Calculated properties

Formula  Symmetry  Functional  Remark  Formation enthalpy [eV per atom]  measured
VO (vanadium oxide)  F-43m  RPA@r2SCAN  not the ground state  -1.7  VO (Fm-3m): formation enthalpy -100 kcal/mol, or -2.17 eV/atom (298 K)
Mo5Cr  C2/m  r2SCAN meta-GGA  -  0.1  -
Pb3In2O6 (lead indium oxide)  I4/mmm  TM  -  -1.2  -
Na2TlPTe4  I-42m  optPBE-vdW  -  -0.4  -